{"compound": "clean GaN(10-10)", "system": "C atom (in C5HF6O2; bonded to O and 2 C, and to N of the surface) of reacted hexafluoroacetylacetone (enol) (split into C5HF6O2 (on Ga and N) and H (on N)), coverage 1.01 × 10¹⁴ cm⁻²", "method": "HSE06 ΔSCF on r2SCAN+rVV10 geometries", "remark": "its lab check passed, but had no case like this; other products may be lower", "C 1s core ionization energy (relative to the vacuum level of the surface with no adsorbate, calibrated using one experimental peak) [eV]": 292.70}
{"compound": "clean RuAl(110)", "system": "C atom (bonded to H, 2 C and Co; one of 4 alike) of intact adsorbed CoCp2, coverage 1.00 × 10¹⁴ cm⁻²", "method": "r2SCAN ΔSCF on r2SCAN+rVV10 geometries", "remark": "its lab check passed, but had no case like this; partly dissociated, with a bond stretched by over 18%; may be in another magnetic state; at best metastable, as a reacted form is lower", "C 1s binding energy (referenced to the Fermi level, calibrated to one measured line) [eV]": 283.90}
{"compound": "amorphous Al2O3 with 7.2 F per nm²", "system": "C atom (bonded to 3 H and Si; C-Si 1.85 Å) of intact adsorbed SiMe2(NMe2)2, coverage 0.90 per nm²", "method": "PBEsol ΔSCF on r2SCAN+rVV10 geometries", "remark": "its lab check passed, but had no case like this; one small patch, and a learned potential made the glass; the surface is metastable, as it has a lower form", "C 1s core ionization energy (relative to the vacuum level of the surface with no adsorbate, calibrated using one experimental peak) [eV]": 291.18}
{"compound": "bare Cu(111)", "system": "C atom (bonded to 3 H and O; one of 4 alike) of intact adsorbed Sn(OMe)4, coverage 1.14 per nm²", "method": "r2SCAN ΔSCF on r2SCAN+rVV10 geometries", "remark": "its lab check passed, but had no case like this; partly dissociated, with a bond stretched by over 18%; the hole is probably overscreened in this small cell; a charge-transfer final state, so the main line may lie higher", "C 1s binding energy (referenced to the Fermi level, calibrated to one measured line) [eV]": 286.29}
{"compound": "hydroxylated w-ZnO(0001) with a bridging OH coverage of 5.6 nm⁻²", "system": "C atom (in CH3O; bonded to 3 H and O) of the adsorbed product of the step OH* + MeOH → OMe* + H2O, coverage 0.92 × 10¹⁴ cm⁻²", "method": "r2SCAN ΔSCF on r2SCAN+rVV10 geometries", "remark": "the slab has an unscreened polarization field; the slab's own field lowers the top's lines by roughly 0.2 eV against the substrate's; the product may have lower forms", "C 1s core ionization energy (relative to the vacuum level of the surface with no adsorbate, calibrated using one experimental peak) [eV]": 289.82}
{"compound": "adsorbate-free W(110)", "system": "C atom (in C5H5Co; bonded to H, 2 C and Co; one of 5 alike) of the adsorbed product of the step Co(C5H5)(CO)* → Co(C5H5)* + CO* (earlier: CoCp(CO)2 dissociates at its bond to CO), coverage 0.88 × 10¹⁴ cm⁻²", "method": "RPBE ΔSCF on r2SCAN+rVV10 geometries", "remark": "its lab check passed, but had no case like this; the product may have lower forms", "C 1s binding energy (referenced to the Fermi level, calibrated to one measured line) [eV]": 284.22}
{"compound": "α-cristobalite SiO2(101) with 4.9 Q³ silanols/nm²", "system": "C atom (in C6H18N3O3Zr; bonded to 3 H and N; one of 5 alike) of the adsorbed product of the step O-Zr(NMe2)3* + O3 → O-Zr(NMe2)2(NMeCH2-OOOH)* (earlier: Zr(NMe2)4 binds at O-H and loses NMe2 as HNMe2), coverage 0.61 × 10¹⁴ cm⁻²", "method": "HSE06 ΔSCF on r2SCAN+rVV10 geometries", "remark": "its lab check passed, but had no case like this; the product may have lower forms", "C 1s core ionization energy (relative to the vacuum level of the surface with no adsorbate, calibrated using one experimental peak) [eV]": 290.89}
{"compound": "clean m-HfO2(001)", "system": "C atom (in C10H30N5Ta; bonded to 3 H and N; one of 10 alike) of reacted Ta(NMe2)5 (split into C8H24N4Ta (on Hf and O) and C2H6N (on Hf)), coverage 0.95 × 10¹⁴ cm⁻²", "method": "PBEsol ΔSCF on r2SCAN+rVV10 geometries", "remark": "its lab check passed, but had no case like this; the surface is metastable, as it has a lower form; includes a rearrangement of the slab; other products may be lower", "C 1s core ionization energy (relative to the vacuum level of the surface with no adsorbate, calibrated using one experimental peak) [eV]": 290.55}
{"compound": "hydroxylated anatase TiO2(001), with 4.7 terminal OH per nm²", "system": "C atom (in C7H11NTi; bonded to 3 H and N; one of 2 alike) of the adsorbed product of the step O-H* + O-Ti(C5H5)(NMe2)2* → (O)2Ti(C5H5)(NMe2)* + HNMe2 (earlier: TiCp(NMe2)3 binds at O-H and loses NMe2 as HNMe2), coverage 0.78 per nm²", "method": "PBEsol ΔSCF on r2SCAN+rVV10 geometries", "remark": "its lab check passed, but had no case like this; the real surface's full reconstruction is left out; the product may have lower forms", "C 1s core ionization energy (relative to the vacuum level of the surface with no adsorbate, calibrated using one experimental peak) [eV]": 290.58}
{"compound": "NH2- and NH-covered beta-phase Si3N4(0001) (6.0 and 6.0 per nm², respectively)", "system": "C atom (in a molecule with no bond to the surface; bonded to H and 2 C) of intact adsorbed 2,2,6,6-tetramethyl-3,5-heptanedione (enol), coverage 0.67 × 10¹⁴ cm⁻²", "method": "PBEsol ΔSCF on r2SCAN+rVV10 geometries", "remark": "its lab check passed, but had no case like this", "C 1s core ionization energy (relative to the vacuum level of the surface with no adsorbate, calibrated using one experimental peak) [eV]": 289.15}
{"compound": "buckled-dimer Si0.5Ge0.5(100)p(2×2) surface without adsorbates", "system": "C atom (bonded to 3 H and C; one of 2 alike) of intact adsorbed iPrOH, coverage 0.82 × 10¹⁴ cm⁻²", "method": "HSE06 ΔSCF on r2SCAN+rVV10 geometries", "remark": "one random arrangement of the alloy", "C 1s core ionization energy (relative to the vacuum level of the surface with no adsorbate, calibrated using one experimental peak) [eV]": 290.15}
{"compound": "rutile SnO2(110) bearing terminal and bridging OH at 4.7 and 4.7 nm⁻² respectively", "system": "C atom (in C4H12N2Sn; bonded to 3 H and N; one of 4 alike) of the adsorbed product of the step O-H* + O-Sn(NMe2)3* → (O)2Sn(NMe2)2* + HNMe2 (earlier: Sn(NMe2)4 binds at O-H and loses NMe2 as HNMe2), coverage 0.78 × 10¹⁴ cm⁻²", "method": "PBEsol ΔSCF on r2SCAN+rVV10 geometries", "remark": "its lab check passed, but had no case like this; the product may have lower forms", "C 1s core ionization energy (relative to the vacuum level of the surface with no adsorbate, calibrated using one experimental peak) [eV]": 291.13}
{"compound": "Ir(111) with a quarter monolayer of O adsorbed at fcc hollows in a (2×2) pattern", "system": "C atom (bonded to 2 H and 2 C) of intact adsorbed CpH, coverage 0.98 × 10¹⁴ cm⁻²", "method": "r2SCAN ΔSCF on r2SCAN+rVV10 geometries", "remark": "its lab check passed, but had no case like this; a bond of the surface opens", "C 1s binding energy (referenced to the Fermi level, calibrated to one measured line) [eV]": 284.12}
{"compound": "bare 4H-SiC(11-20)", "system": "C atom (in C2H5; bonded to 2 H and C, and to Si of the surface) of reacted ZnEt2 (split into C2H5Zn (on C and Si) and C2H5 (on Si)), coverage 0.93 per nm²", "method": "HSE06 ΔSCF on r2SCAN+rVV10 geometries", "remark": "its lab check passed, but had no case like this; other products may be lower", "C 1s core ionization energy (relative to the vacuum level of the surface with no adsorbate, calibrated using one experimental peak) [eV]": 289.03, "C 1s relative binding energy (substrate line set to zero) [eV]": 1.14}
{"compound": "hydroxylated monoclinic ZrO2(-111), with 4.5 bridging OH per nm²", "system": "C atom (bonded to 2 C and S) of intact adsorbed PhSH, coverage 0.75 per nm²", "method": "HSE06 ΔSCF on r2SCAN+rVV10 geometries", "remark": "its lab check passed, but had no case like this; at best metastable, as a reacted form is lower", "C 1s core ionization energy (relative to the vacuum level of the surface with no adsorbate, calibrated using one experimental peak) [eV]": 290.60}
{"compound": "bare CoSi2(111), ending in a Si-Co-Si trilayer", "system": "C atom (bonded to 3 H and N) of intact adsorbed HNEtMe, coverage 0.91 per nm²", "method": "PBEsol ΔSCF on r2SCAN+rVV10 geometries", "remark": "its lab check passed, but had no case like this", "C 1s binding energy (referenced to the Fermi level, calibrated to one measured line) [eV]": 285.97}
{"compound": "Si(100)-(2×1) with two F atoms per dimer, one at each end", "system": "C atom (in C6H16NSi; bonded to 3 H and C; one of 4 alike) of reacted SiH3(NiPr2) (split into C6H16FNSi (with F from the slab, with no bond to the surface) and H (on Si)), coverage 0.85 × 10¹⁴ cm⁻²", "method": "PBEsol ΔSCF on r2SCAN+rVV10 geometries", "remark": "its lab check passed, but had no case like this; other products may be lower", "C 1s core ionization energy (relative to the vacuum level of the surface with no adsorbate, calibrated using one experimental peak) [eV]": 290.08}
{"compound": "Ru(0001) with a quarter monolayer of atomic oxygen adsorbed at hcp hollows in a (2×2) arrangement", "system": "C atom (in a molecule with no bond to the surface; bonded to 3 H and Si; C-Si 1.87 Å) of intact adsorbed SiMe3(OEt), coverage 0.99 × 10¹⁴ cm⁻²", "method": "r2SCAN ΔSCF on r2SCAN+rVV10 geometries", "remark": "its lab check passed, but had no case like this", "C 1s binding energy (referenced to the Fermi level, calibrated to one measured line) [eV]": 283.74}
{"compound": "bare (100) face of diamond, reconstructed 2×1 with symmetric dimers", "system": "surface C atom (bonded to H and 3 C; 0.1 Å above the adsorbate-free surface's top heavy atom) beside reacted EtSH (split into C2H5S (on C) and H (on C)), coverage 0.99 × 10¹⁴ cm⁻²", "method": "HSE06 ΔSCF on r2SCAN+rVV10 geometries", "remark": "its lab check passed, but had no case like this; other products may be lower", "C 1s core ionization energy (relative to the vacuum level of the surface with no adsorbate, calibrated using one experimental peak) [eV]": 290.52, "C 1s relative binding energy (substrate line set to zero) [eV]": -0.48}
{"compound": "am-Ta2O5 with a surface OH concentration of 4.7 per nm²", "system": "C atom (in C8H26HfN4; bonded to 3 H and N; C-N 1.45 Å; one of 7 alike) of reacted Hf(NMe2)4 (turned into C8H26HfN4 (with H2 from the slab, on O)), coverage 0.79 × 10¹⁴ cm⁻²", "method": "PBEsol ΔSCF on r2SCAN+rVV10 geometries", "remark": "its lab check passed, but had no case like this; one small patch, and a learned potential made the glass; the surface is metastable, as it has a lower form; other products may be lower", "C 1s core ionization energy (relative to the vacuum level of the surface with no adsorbate, calibrated using one experimental peak) [eV]": 290.76}
{"compound": "adsorbate-free Pt(111)", "system": "C atom (bonded to 3 H and Si; one of 3 alike) of intact adsorbed SiMe3(NMe2), coverage 0.94 × 10¹⁴ cm⁻²", "method": "RPBE ΔSCF on r2SCAN+rVV10 geometries", "remark": "its lab check passed, but had no case like this", "C 1s binding energy (referenced to the Fermi level, calibrated to one measured line) [eV]": 283.68}
{"compound": "zinc-blende ZnS(110) with 1 H2S per top Zn (⅓ dissociated into SH and H)", "system": "C atom (in C2H6Al; bonded to 3 H and Al; one of 2 alike) of the adsorbed product of the step S-H* + AlMe3 → S-AlMe2* + CH4, coverage 0.82 × 10¹⁴ cm⁻²", "method": "r2SCAN ΔSCF on r2SCAN+rVV10 geometries", "remark": "its lab check passed, but had no case like this; the surface is metastable, as it has a lower form; the product may have lower forms", "C 1s core ionization energy (relative to the vacuum level of the surface with no adsorbate, calibrated using one experimental peak) [eV]": 288.08}
{"compound": "adsorbate-free Ta(110)", "system": "C atom (in C10H8Mg; bonded to H and 2 C, and to 3 Ta of the surface) of reacted MgCp2 (split into C10H8Mg (on Ta) and 2 × H (on Ta)), coverage 0.81 × 10¹⁴ cm⁻²", "method": "r2SCAN ΔSCF on r2SCAN+rVV10 geometries", "remark": "its lab check passed, but had no case like this; other products may be lower", "C 1s binding energy (referenced to the Fermi level, calibrated to one measured line) [eV]": 284.61}
{"compound": "bare NiAl(110)", "system": "C atom (bonded to 2 C and O) of intact adsorbed phenol, coverage 1.08 per nm²", "method": "RPBE ΔSCF on r2SCAN+rVV10 geometries", "remark": "its lab check passed, but had no case like this", "C 1s binding energy (referenced to the Fermi level, calibrated to one measured line) [eV]": 286.24}
{"compound": "clean TiN(100)", "system": "C atom (in CH3In; bonded to 3 H and In) of the adsorbed product of the step InMe2* → InMe* + Me* (earlier: InMe3 dissociates at its bond to Me), coverage 0.86 × 10¹⁴ cm⁻²", "method": "r2SCAN ΔSCF on r2SCAN+rVV10 geometries", "remark": "its lab check passed, but had no case like this; the program warned about the relaxation's electronic state; the product may have lower forms", "C 1s binding energy (referenced to the Fermi level, calibrated to one measured line) [eV]": 283.97}
{"compound": "bare Ge(100), with buckled dimers (p(2×2))", "system": "C atom (bonded to O and 2 Co) of intact adsorbed dicobalt hexacarbonyl tert-butylacetylene, coverage 0.78 per nm²", "method": "PBEsol ΔSCF on r2SCAN+rVV10 geometries", "remark": "its lab check passed, but had no case like this; partly dissociated, with a bond stretched by over 18%; less sure, as electrons probably drifted into a level that the hole pulls down", "C 1s core ionization energy (relative to the vacuum level of the surface with no adsorbate, calibrated using one experimental peak) [eV]": 291.38}
{"compound": "hydroxylated bixbyite In2O3(111), with 3.4 bridging OH per nm²", "system": "C atom (in C4H10Ga; bonded to 2 H, C and Ga; C-C 1.53 Å, C-Ga 1.98 Å) of the adsorbed product of the step O-H* + GaEt3 → O-GaEt2* + C2H6, coverage 0.56 per nm²", "method": "r2SCAN ΔSCF on r2SCAN+rVV10 geometries", "remark": "its lab check passed, but had no case like this; the product may have lower forms", "C 1s core ionization energy (relative to the vacuum level of the surface with no adsorbate, calibrated using one experimental peak) [eV]": 288.27}